Calculated properties

DD-PBE0 on HSE06 geometries predicts that Ca_i in Si-I (charge +1, spin 1/2, about C3v symmetry) (remark: probably depends on the cell's size) has a net spin on all the Ca atoms of 0.07 electrons and a net spin on all the Si atoms of 0.93 electrons.